Task: estimate the r2SCAN result for Zr4BN2 [No. 63].
Answer: interband ε2 (3 eV) 12 and interband ε2 (5 eV) 8.4